Simulation summary

compound & symmetry & system & functional & remark & result \\
\hline
hafnium triselenide & - & iodine-on-selenium substitution (I$_{\mathrm{Se}}$) (3-fold site) in a sheet, site fraction 1/48 & LDA & - & work function 5.46 eV \\
Sr$_2$Ir$_4$InGe$_3$ & P$\bar{4}$m2 & neutral missing iridium atom (v$_{\mathrm{Ir}}$) (site 2 of 3), 30-site supercell, all Δμ = 0 relative to the elemental phases & optB88-vdW & doubtful: it includes the strain energy of another functional's geometry & formation energy 1.08 eV \\